Within PET-MAD-S 1.6+D3(BJ) (machine-learned potential), weberite-type La3TaO7 (space group Cmcm) (-3% uniaxial strain along [010]) is found to have an average volume per atom of 14.5 Å³/atom.
Cd2SnPbPAs3 (space group P1) was studied in r2SCAN meta-GGA, where its bulk modulus B0 equals 54 GPa.